AlCdSbSe (No. 160), -1.2% biaxial strain in the (0001) plane
functional: DFT-LDA
volume: 27.1 Å³/atom